NaRhSe$_{2}$ (R3m)
functional: revTPSS
directionally averaged hole effective mass (harmonic mean): 1.650 mₑ

CaHfSe3 (P-1)
functional: HSE06
remark: without LO-TO splitting
highest Γ-point phonon frequency: 225 cm⁻¹

Ba2CrSbO6 (C2/m), on the lattice of Sr2CrSbO6
functional: PBEsol
average distance from each atom to its closest neighbor: 2.121 Å
avg. NN distance at the Ba site (12 neighbors): 2.777 Å

ScRhZn$_{4}$ (F-43m), +2.4% axial strain along [001] at fixed cross-section
functional: sX-LDA
computed lowest direct bandgap: 0.596 eV

L1₂-ordered Pt$_{3}$Ag, -0.8% uniaxial strain parallel to [001]
functional: PBEsol
average Fermi velocity: 4.324 10⁵ m/s
E$_{strained}$ − E$_{unstrained}$: 0.352 meV per atom
longitudinal stress in uniaxial tension (+) or compression (−): -0.926 GPa

ZnPt$_{2}$In (Cmcm)
functional: SevenNet-0 (machine-learned potential)
minimum optical phonon frequency ω$_{min}$ at the Γ point (imaginary modes negative): 43.75 cm⁻¹

In2Ga2BAs5 (I-4m2)
functional: MACE-MPA-0 (machine-learned potential)
V/N: 23.9 Å^3/atom

CoBi (P6$_{3}$/mmc)
functional: r2SCAN+rVV10
near-Fermi-level density of states (DOS, window half-width ≈ 0.2 eV): 0.741 states/eV per atom
average Fermi velocity: 4.702 10⁵ m/s

VFeSb (P6$_{3}$/mmc)
functional: HSE12
remark: doubtful
minimum optical phonon frequency ω$_{min}$ at the Γ point (imaginary modes negative): -531.5 cm⁻¹

L10 CdPt
functional: LDA
near-Fermi-level density of states (DOS, window half-width ≈ 0.4 eV): 0.257 states/eV per atom
maximum phonon frequency at Γ (simulation cell): 190.7 cm⁻¹

TaMoInC (P-6m2)
functional: PET-MAD-S 1.6 (machine-learned potential)
minimum optical phonon frequency ω$_{min}$ at the Γ point (imaginary modes negative): 49.48 cm⁻¹

ScGeSbTe$_{4}$ (R3m)
functional: r2SCAN+rVV10
remark: without LO-TO splitting
highest Γ-point phonon frequency: 245 cm⁻¹